Calculated properties

We ran transition-state theory with Eckart tunneling on r²SCAN-D4//ωB97X-D3(BJ) on the gas-phase protolysis Mo((CH3)3CN)2(N(CH3)2)2 + CH3OH → Mo((CH3)3CN)2(N(CH3)2)(CH3O) + HN(CH3)2 (remark: the same calculation in ωB97M-V missed its lab check on rates) and found that its log10 rate constant (cm3 molecule-1 s-1, 100 °C, high-P limit) is -16.1, its log10 rate constant (cm3 molecule-1 s-1, 200 °C, high-P limit) is -16.0, its log10 rate constant (cm3 molecule-1 s-1, 300 °C, high-P limit) is -16.0 and its log10 rate constant (cm3 molecule-1 s-1, 400 °C, high-P limit) is -15.9.